[r²SCAN+rVV10] hydrogenated amorphous SiCN with 21 atomic percent hydrogen (simulated as Si46N32C26H28), reaction Si-H + NH3 → Si-NH2 + H2 of one molecule with one Si-H bond, arithmetic mean across 3 typical bonds (remark: barely checked against measurements; the glass is a bond-switching model; this glass's gap and easiest reactions may be those of defects; probably about 0.2 eV too low, to judge by coupled cluster on molecules; at some sites a higher saddle may lie on the way): E(TS) − E(free molecule) − E(empty glass) = 1.91 eV, E_act with respect to the molecule's most favorable state next to the bond = 1.88 eV
[rev-vdW-DF2//r²SCAN+rVV10] bare TiN(100), reaction [C4H9O3P]H* + Ru(EtCp)2 → [C4H9O3P]Ru(EtCp)* + EtCpH (Ru(EtCp)2 = bis(ethylcyclopentadienyl)ruthenium) at a full inhibitor layer of butylphosphonic acid (bound by BuPO3H2 → PC4H10O3* + ½ H2; 5.6 per nm²), less one molecule per cell,, 1.78 nm² cell (remark: not checked against measurements; from a constrained structure, not a true saddle): transition-state level, with the zero of energy at the separated reactants = 6.37 eV, activation barrier from the adsorbed state = 6.92 eV
[optB88-vdW//r²SCAN+rVV10] bare copper(111), reaction MoCl5 → MoCl5* (between the inhibitors) at a full inhibitor layer of acetic acid (bound by AcOH → C2H3O2* + ½ H2; 6.7 per nm²), less one molecule per cell,, in-plane cell area 1.48 nm² (remark: not checked against measurements; the inhibitors move aside, over an unknown barrier; the top may be a constrained point on the way into the layer): transition-state level, with the zero of energy at the separated reactants = -0.76 eV
[HSE06-D3(BJ)//r²SCAN+rVV10] a-HfO2 with a surface OH coverage of 6.7 per nm², reaction O-H* + HfCp2Me2 → O-Hf(C5H5)Me2* + CpH (HfCp2Me2 = bis(cyclopentadienyl)dimethylhafnium) at a full inhibitor layer of (dimethylamino)trimethylsilane (bound by SiMe3(NMe2) + H* → SiC3H9* + C2H7N; 2.5 per nm²), in-plane cell area 1.19 nm² (remark: not checked against measurements; from a constrained structure, not a true saddle; one patch of a glass that a learned potential made): transition-state level, with the zero of energy at the separated reactants = 1.60 eV, activation barrier from the adsorbed state = 2.47 eV, transition-state destabilization by the inhibitor (positive if raised), inhibited minus uninhibited surface at their respective best sites = 1.74 eV
[r²SCAN+rVV10] amorphous Al2O3 with 7.2 OH per nm², reaction O-H* + MoF6 → O-MoF5* + HF at a full inhibitor layer of (dimethylamino)trimethylsilane (bound by SiMe3(NMe2) + H* → SiC3H9* + C2H7N; 2.7 per nm²), less one molecule per cell,, 1.11 nm² cell (remark: not checked against measurements; one patch of a glass that a learned potential made; the slab has a lower form): transition-state level, with the zero of energy at the separated reactants = -0.38 eV, activation barrier from the adsorbed state = 0.66 eV, transition-state destabilization by the inhibitor (positive if raised), inhibited minus uninhibited surface at their respective best sites = 0.87 eV, ΔEr for forming the adsorbed products from the non-interacting reactants = -1.52 eV, ΔE_rxn (separated reactants → separated products) = -1.13 eV
[optB88-vdW//r²SCAN+rVV10] bare tungsten(110), reaction Si(nPr)(OMe)3 → Si(nPr)(OMe)2* + OMe* (Si(nPr)(OMe)3 = trimethoxy(propyl)silane), in-plane cell area 1.13 nm² (remark: r2SCAN+rVV10 missed its lab check on barriers): transition-state level, with the zero of energy at the separated reactants = -1.91 eV
[rev-vdW-DF2 on r²SCAN+rVV10 geometries] amorphous phase of SiO2, reaction Si-O + HCl → Si-Cl + H-O of one molecule with one Si-O bond, lowest identified by screening such bonds (remark: barely checked against measurements; a learned potential made the glass; probably about 0.2 eV too low, to judge by coupled cluster on molecules; a higher saddle may lie on the way): E(TS) − E(free molecule) − E(empty glass) = 0.58 eV
[rev-vdW-DF2//r²SCAN+rVV10] amorphous Si3N4 surface with 4.3 NH2 nm⁻² and 4.3 NH nm⁻², reaction N-H* + MoO2Br2 → N-MoO2Br* + HBr at a full inhibitor layer of acetylacetone (enol) (bound by Hacac + NH2* → C5H7O2* + NH3; 3.4 per nm²), less one molecule per cell,, in-plane cell area 1.16 nm² (remark: not checked against measurements; from a constrained structure, not a true saddle; its edge-sharing tetrahedra may be unusually reactive; one patch of a glass that a learned potential made; the products lie above the transition state; the slab has a lower form): transition-state level, with the zero of energy at the separated reactants = 0.39 eV, transition-state destabilization by the inhibitor (positive if raised), inhibited minus uninhibited surface at their respective best sites = 1.14 eV
[r²SCAN+rVV10] a-SiC:H (42 at.% H, Si40C44H60), reaction Si-CH3 + HCl → Si-Cl + CH4 of one molecule with one Si-CH3 bond, arithmetic mean across 3 typical bonds (remark: barely checked against measurements; the glass is a bond-switching model; probably about 0.2 eV too low, to judge by coupled cluster on molecules; at some sites a higher saddle may lie on the way): E(TS) − E(free molecule) − E(empty glass) = 1.37 eV, E_act with respect to the molecule's most favorable state next to the bond = 1.22 eV
[optB88-vdW//r²SCAN+rVV10] bare molybdenum(110), reaction Mo(CO)6 → Mo(CO)5* + CO* at a full inhibitor layer of hexafluoroacetylacetone (enol) (bound by Hhfac → C5HO2F6* + ½ H2; 2.6 per nm²), less one molecule per cell,, in-plane cell area 1.54 nm² (remark: not checked against measurements; the top may be a constrained point on the way into the layer): transition-state level, with the zero of energy at the separated reactants = -0.51 eV, transition-state destabilization by the inhibitor (positive if raised), inhibited minus uninhibited surface at their respective best sites = 3.81 eV
[PBE0-D3(BJ) on r²SCAN+rVV10 geometries] amorphous phase of Hf2Si2O5N2, reaction Si-N + NH3 → Si-NH2 + H-N of one molecule with one Si-N bond, arithmetic mean across 3 typical bonds (remark: barely checked against measurements; a learned potential made the glass; probably about 0.2 eV too low, to judge by coupled cluster on molecules; the search is unsure in glasses with a metal; at some sites the attacked bond doesn't fully break; at some sites a higher saddle may lie on the way): E(TS) − E(free molecule) − E(empty glass) = 2.11 eV
[rev-vdW-DF2//r²SCAN+rVV10] bare ruthenium(0001), reaction Hf(MeCp)2Me(OMe) → C14H19HfO* + H* (by C-H scission; Hf(MeCp)2Me(OMe) = methoxo(methyl)bis(methylcyclopentadienyl)hafnium) at a full inhibitor layer of aniline (bound by aniline → C6H6N* + ½ H2; 1.9 per nm²), in-plane cell area 1.57 nm² (remark: not checked against measurements): transition-state level, with the zero of energy at the separated reactants = -0.24 eV, activation barrier from the adsorbed state = 0.66 eV, transition-state destabilization by the inhibitor (positive if raised), inhibited minus uninhibited surface at their respective best sites = 1.49 eV, ΔEr for forming the adsorbed products from the non-interacting reactants = -1.02 eV
[r²SCAN+rVV10] hydroxylated m-ZrO2(-111) with 4.5 bridging OH/nm², reaction Mo(C6H6)2 → Mo(C6H6)* + C6H6, in-plane cell area 1.33 nm² (remark: this method missed its lab check on barriers; a lower path may exist; a structure isn't fully relaxed; from a constrained structure, not a true saddle): transition-state level, with the zero of energy at the separated reactants = 1.36 eV
[r²SCAN on r²SCAN+rVV10 geometries] PSG with a 1:8 P:Si atomic ratio (modeled as Si32P4O74), reaction P-O + HCl → P-Cl + H-O of one molecule with one P-O bond, arithmetic mean across 3 typical bonds (remark: barely checked against measurements; the glass is a bond-switching model; probably about 0.2 eV too low, to judge by coupled cluster on molecules; at some sites a higher saddle may lie on the way): E(TS) − E(free molecule) − E(empty glass) = 2.48 eV, E_act with respect to the molecule's most favorable state next to the bond = 2.67 eV